TaW5Mo4 (P4/mmm, tetragonal) | rev-vdW-DF2 (remark: doubtful: it includes the strain energy of another functional's geometry) | formation energy 0.0 eV/atom
Cs3K2AgSb2 (R-3m, rhombohedral) | LDA (remark: doubtful: it includes the strain energy of another functional's geometry) | formation energy -0.5 eV/atom
MgY5Sc4 (P4/mmm, tetragonal) | WC (remark: doubtful: it includes the strain energy of another functional's geometry) | formation energy 0.0 eV/atom
NiC2N2SeS (Cm, monoclinic) | LDA | formation energy 0.3 eV/atom
CsTl2NbTe4 (I-42m, tetragonal) | r²SCAN+SOC (remark: doubtful: it includes the strain energy of another functional's geometry) | formation energy -0.6 eV/atom
Sc4Ru3Si (P4/mmm, tetragonal) | optB88-vdW (remark: doubtful: it includes the strain energy of another functional's geometry) | formation energy -0.7 eV/atom
ordered Zr0.5Ti0.5VN2 (R-3m, rhombohedral) | PBEsol | formation energy -1.5 eV/atom
Ba2ThS6 (P4_2/nmc, tetragonal) | PET-OMat-S (machine-learned potential) | formation energy -1.7 eV/atom
NbCo2Cu (Fm-3m, cubic) | PET-OMat-S (machine-learned potential) | formation energy 0.0 eV/atom
ordered NbCoSi0.75Ge0.25 (P-43m, cubic) | HSE06 | formation energy -0.5 eV/atom
CuAgSn2Zn2Mn2Se8 (C2, monoclinic) | HSE06 | formation energy -0.6 eV/atom
CsKCuBrCl6 (I-4m2, tetragonal) | r2SCAN | formation energy -1.2 eV/atom